According to r2SCAN, Co4Zr3Si4 (space group Immm, No. 71) ((001) in-plane biaxial strain of -1.6%) (remark: doubtful) has an E_strain of 8.845 meV per atom. According to r2SCAN, IrCoV2Si2 (space group P-4m2, No. 115) (in the unit cell of Nb2CoIrSi2) has a harmonic average of the effective mass of holes over crystal directions of 0.657 m0. According to PBEsol, HfAg2SO6 (space group Fm-3m, No. 225) has a harmonic average of the effective mass of holes over crystal directions of 2.839 m0. At the r2SCAN+D3(BJ) level, C14H10N4O4 (space group P-1) shows a longest C bond length in the first coordination shell of 1.425 Å. According to r2SCAN, Zn4Rh8CdMgSi2 (space group I4/mmm, No. 139) (shear strain of +1.5% between the [001] and [100] directions) has a mean NN distance of 2.552 Å, a shortest Rh–neighbor distance in the first coordination shell of 2.511 Å and a longest Rh bond length in the first coordination shell of 3.003 Å. At the PET-OMAD-S (machine-learned potential) level, InGaAl8As4P6 (space group Pm) (+1.5% biaxial strain in the (001) plane, other dimensions held) shows an E_strain of 5.477 meV per atom and a mean in-plane stress σ∥ (positive = tensile) of 2.576 GPa. According to LDA+SOC, ScRuBi2O6 (space group P4/mmm, No. 123) (in the unit cell of Bi2RuFeO6) has a N(E) within ~0.2 eV of EF of 0.528 states/eV per atom. At the r2SCAN level, CuAu3 (space group Pmmn, No. 59) ((001) in-plane biaxial strain of +1.6%) shows a N(E) within ~0.2 eV of EF of 0.301 states/eV per atom, an E_strain of 3.909 meV per atom and a mean in-plane stress σ∥ (positive = tensile) of 2.001 GPa. According to r2SCAN, La4PSbAs2 (space group Cmmm, No. 65) (-2.25% biaxial strain in (001), no Poisson relaxation) has a calculated energy gap of 0.00 eV. According to LDA, SnInMgSb (space group P4mm, No. 99) (remark: doubtful) has a N(E) within ~0.2 eV of EF of 0.421 states/eV per atom and a ⟨vF⟩ of 9.083 10⁵ m/s. At the AM05 level, Ga4Ni2HfLu (space group Amm2, No. 38) (remark: doubtful: it includes the strain energy of another functional's geometry) shows an E_form of -0.65 eV per atom. At the PBEsol level, HfSi6C3Ge4 (space group Cm, No. 8) shows an E_form of 0.03 eV per atom. At the r2SCAN level, MnMgBa2O6 (space group Fm-3m, No. 225) shows a net magnetic moment μ of 0.10 μB/atom. According to PBEsol, wurtzite-derived beryllium silicon nitride ([010] axis strained uniaxially by -2.4%) (remark: without LO-TO splitting) has a highest-frequency Γ mode without LO–TO splitting of 943 cm-1. At the r2SCAN level, Rb4HClBr2 (space group P2/m, No. 10) shows a bulk modulus K of 14 GPa. At the PBEsol level, YCo2Ge2 (space group I4/mmm) shows a lowest zone-center optical phonon frequency (negative if imaginary) of 145.0 cm-1. According to HSE06, NbO2 (niobium dioxide) (space group I41/amd, No. 141) has a calculated energy gap of 0.00 eV. Measurements on NbO2 (I41/a) find a band gap of 0.88 eV. At the PBEsol level, CrFe3Te4 (space group P-43m) (-2% biaxial strain in the (001) plane) shows an E_strain of 1.790 meV per atom and a mean in-plane stress σ∥ (positive = tensile) of -0.710 GPa. According to HSE06, stannite HgCu2GeS4 has a calculated energy gap of 1.18 eV. Experiment gives HgCu2GeS4 (high-temperature orthorhombic, Pmn21) a band gap of 1.6 eV. At the TASK level, AgSnCl3 (space group P1) shows an electron effective mass m* of 1.13 m0. According to HSE06, CoHfSi (space group R-3m, No. 166) (in the unit cell of VCoSi) has a calculated energy gap of 0.00 eV. At the HISS level, ordered Zn4Al0.5Ga0.5 (space group C2/m, No. 12) ((001) in-plane biaxial strain of -0.5%) shows a volume per atom of 15.2 Å3/atom. According to r2SCAN, C4H6 (space group C2/m) has a calculated smallest direct gap of 5.368 eV. According to r2SCAN0, Cu2MnSiS3Se (space group Cm) has a net magnetic moment μ of 0.62 μB/atom. At the SevenNet-0+D3(BJ) (machine-learned potential) level, Cd4ZnHgS6 (space group P1) shows an E_form of -0.62 eV per atom. According to PBEsol, Ni4CuAl3 (space group P4/mmm) has a volume per atom of 11.5 Å3/atom. At the r2SCAN+SOC level, GaIn2BP4 (space group I-42m, No. 121) shows a volume per atom of 20.2 Å3/atom. At the WC level, YNiAg (space group Pmma) (remark: doubtful: it includes the strain energy of another functional's geometry) shows an E_form of -0.32 eV per atom. At the r2SCAN level, IrFe6Nb (space group P4/mmm, No. 123) shows a volume per atom of 12.9 Å3/atom. According to rVV10, C24H15F6O8PTe8 (space group P-1, No. 2) has a density ρ of 3.243 g/cm³, a mean NN distance of 1.376 Å, a cell parameter a of 7.667 Å, a unit cell dimension b of 10.20 Å, a c-axis length of 11.39 Å and a mean bond length between the Te site and its 2 nearest neighbours of 2.115 Å. According to r2SCAN, ordered LaSb0.8As0.2 (space group Immm, No. 71) has a N(E) within ~0.2 eV of EF of 0.072 states/eV per atom. At the HSE06 level, Al2CoIr2FeZr2 (space group P-4m2, No. 115) (+1.5% [001] uniaxial strain, lateral dimensions fixed) shows a net magnetic moment μ of 0.12 μB/atom.